DFT results

polar orthorhombic (Pca21) HfO<sub>2</sub> with Zr on 50% of the cation sites, unstressed, one Hf<sub>16</sub>Zr<sub>16</sub>O<sub>64</sub> SQS, uniform polarization inversion, polar → tetragonal → reversed polar
functional: HSE06 on r2SCAN+rVV10 geometries
calculated band gap (at the transition state): 6.01 eV

polar orthorhombic (Pca21) HfO2, clamped to the polar phase's (001) plane at 0% biaxial strain, in its own lowest orientation
functional: DFT-LDA
remark: not checked against measurements
calculated band gap: 4.37 eV

polar o-HfO<sub>2</sub> with 9.38% of the cations replaced by Ca and 4.69% of the O sites left vacant as compensation, zero pressure, one Hf<sub>29</sub>Ca<sub>3</sub>O<sub>61</sub> SQS
functional: HSE06 on r2SCAN+rVV10 geometries
remark: not checked against measurements; the polar phase is strongly distorted; a more distorted form of the stress-free polar phase is lower
calculated band gap (counting any defect levels): 5.58 eV

tetragonal (P42/nmc) HfO2 with Y on 6.25% of the cation sites, compensating vacancies on 1.56% of the O sites and uncompensated vacancies on 1.56% of the O sites, stress-free, one quasi-random Hf30Y2O62 cell
functional: DFT (PBEsol)
remark: not checked against measurements; the tetragonal cell is distorted, and is tetragonal only on average
calculated band gap (counting any defect levels): 1.30 eV

Ga-doped monoclinic ZrO<sub>2</sub> (P21/c) with Ga on 6.25% of cation sites and charge-compensating vacancies on 1.56% of O sites, in-plane cell vectors of the polar phase's (001) plane scaled by +1% biaxial strain, own orientation of lowest energy, one special quasi-random Zr<sub>30</sub>Ga<sub>2</sub>O<sub>63</sub> cell
functional: r2SCAN meta-GGA
remark: not checked against measurements
calculated band gap (counting any defect levels): 4.18 eV

perovskite CaTiO3 with 7 Hf for Ti in 8 formula units, one quasi-random cell, stress-free, space group P-1
functional: DD-PBE0 on r2SCAN+rVV10 geometries
remark: not checked against measurements
calculated band gap: 5.40 eV

tetragonal (P42/nmc) Hf0.5Zr0.5O2 with Ce on 6.25% of the cation sites, stress-free, one quasi-random Hf15Zr15Ce2O64 cell
functional: HSE06 hybrid DFT
remark: not checked against measurements
calculated band gap (counting any defect levels): 4.39 eV

polar o-ZrO<sub>2</sub> with 3.12% of the cations replaced by Ca and 1.56% of the O sites left vacant as compensation, in-plane cell vectors of the polar phase's (111) plane scaled by -2% biaxial strain, own orientation of lowest energy, one special quasi-random Zr<sub>31</sub>CaO<sub>63</sub> cell
functional: r2SCAN+rVV10
remark: not checked against measurements
calculated band gap (counting any defect levels): 3.93 eV

wurtzite ZnO with 25% Cd on the cation sublattice, (0001) thin film under +1% biaxial strain, one quasirandom Zn<sub>36</sub>Cd<sub>12</sub>O<sub>48</sub> supercell
functional: HSE06 on r2SCAN+rVV10 geometries
remark: this method missed its lab check
calculated band gap (counting any defect levels): 2.02 eV

m-phase Hf<sub>0.5</sub>Zr<sub>0.5</sub>O<sub>2</sub> (P21/c) containing lanthanum at 6.25% and tantalum at 6.25% of all cations, in-plane cell vectors of the polar phase's (001) plane scaled by -2% biaxial strain, own orientation of lowest energy, one special quasi-random Hf<sub>14</sub>Zr<sub>14</sub>La<sub>2</sub>Ta<sub>2</sub>O<sub>64</sub> cell
functional: r2SCAN meta-GGA
remark: not checked against measurements
calculated band gap (counting any defect levels): 4.09 eV

Mg-doped monoclinic Hf<sub>0.5</sub>Zr<sub>0.5</sub>O<sub>2</sub> (P21/c) with Mg on 3.12% of cation sites and charge-compensating vacancies on 1.56% of O sites, in-plane cell vectors of the polar phase's (111) plane scaled by +2% biaxial strain, own orientation of lowest energy, one special quasi-random Zr<sub>16</sub>Hf<sub>15</sub>MgO<sub>63</sub> cell
functional: HSE06 on r2SCAN+rVV10 geometries
remark: not checked against measurements
calculated band gap (counting any defect levels): 5.31 eV

Lu-substituted Al<sub>0.75</sub>Sc<sub>0.25</sub>N in the zinc blende structure, with a Lu cation site fraction of 8.33%, zero pressure, one Al<sub>32</sub>Sc<sub>12</sub>Lu<sub>4</sub>N<sub>48</sub> SQS
functional: HSE06 on r2SCAN+rVV10 geometries
remark: this method missed its lab check
calculated band gap (counting any defect levels): 3.92 eV

BaTiO<sub>3</sub> perovskite, (001) film at +1% biaxial strain, space group Amm2
functional: HSE06 on r2SCAN+rVV10 geometries
remark: not checked against measurements
calculated band gap: 3.73 eV

anatase polymorph of TiO<sub>2</sub> doped substitutionally with 1 Sr (for Ti) and interstitially with 2 H per 8 formula units, minimum-energy configuration among those examined, symmetry P2, at zero applied stress
functional: r2SCAN+rVV10
remark: not checked against measurements
calculated band gap: 2.49 eV

anatase-phase TiO<sub>2</sub> in which zirconium replaces 1 of the titanium atoms in 8 formula units, epitaxial (101) film, 0% in-plane biaxial strain, P-42m symmetry
functional: HSE06 on r2SCAN+rVV10 geometries
remark: not checked against measurements
calculated band gap: 3.68 eV

anatase TiO2, (001) film strained 50% of the way to the lattice of LaNiO3, space group I41/amd
functional: DFT-LDA
remark: not checked against measurements
calculated band gap: 2.09 eV